MoPtNi2 in I4/mmm, (100) surface, 3.7 Å film
functional: DFT (LDA)
remark: doubtful: it includes the strain energy of another functional's geometry
surface energy σ: 3.2 J/m2

Hf-Ir compound Hf2Ir in I4/mmm, No. 139, (001) face, 10.4 Å film
functional: DFT (r2SCAN)
surface energy σ: 2.2 J/m2

CrPO5 in Cc
functional: hybrid DFT (HSE06)
theoretical widest band gap in the vicinity of the Fermi level: 3.395 eV
theoretical electronic gap between occupied and empty levels: 3.395 eV
largest single-site spin moment (m_max): 0.905 Bohr magnetons

ordered AlAs0.5Sb0.5 in Pmc21, No. 26, (010) face, 7.2 Å film
functional: HISS
theoretical Eg^dir: 1.553 eV